Calculated properties

Q: What does r²SCAN shifted to the HSE06 gap give for the cesium sodium hydride Cs2Na3H5 (C2/m)?
A: The refractive index at 589 nm (nearly perpendicular to the ab plane) is 1.72, the refractive index at 589 nm (along b) is 1.72 and the refractive index at 589 nm (at 9° from a) is 1.74.

Q: What does DFT (r2SCAN) give for Ca4Au3Al (Pmm2)?
A: The colour CIELAB (L*) is 80, the colour CIELAB (a*) is 5, the colour CIELAB (b*) is 13 and the colour CIELAB (C*) is 14.

Measurements on Ga0.5In0.5Sb (alloy, F-43m) find a band gap of 0.34 eV.
Q: What does GW (G0W0@HSE06) give for CuPt-ordered InGaSb2?
A: The calculated band gap is 0.22 eV.

Task: estimate the DFT (r2SCAN) result for the scandium rhodium gallium boride Sc2Rh5GaB2 (P4/mbm).
Answer: mean Bader charge (Sc) 1.65 e, mean Bader charge (Rh) -0.69 e, mean Bader charge (Ga) 0.40 e and mean Bader charge (B) -0.12 e

Task: estimate the r²SCAN+U result for the zinc gallium chromium oxide ZnGaCrO4 (Imma).
Answer: magnetic moment 0.00 μB/atom

Task: estimate the r²SCAN+U shifted to the HSE06 gap result for Cu2MnZr8(PO4)12 (P-1).
Answer: refractive index at long wavelengths 1.68, electronic permittivity 2.83, refractive index at 589 nm 1.70, birefringence at long wavelengths 0.012, birefringence at 589 nm 0.014 and Abbe number 45

Task: estimate the DFT (r2SCAN) result for intermetallic CuZnGa3 (C2/m).
Answer: field gradient Vzz (Cu) -1.26 ×10²¹ V/m², field gradient's asymmetry (Cu) 0.06, quadrupole coupling size (Cu) 6.70 MHz, highest NQR line (Cu) 3.35 MHz, field gradient Vzz (Zn) -4.20 ×10²¹ V/m² and field gradient's asymmetry (Zn) 0.75

Q: What does DFT (r2SCAN) give for ScZr5Cu6 (Immm)?
A: The site moments (Sc) is 0.06 μB.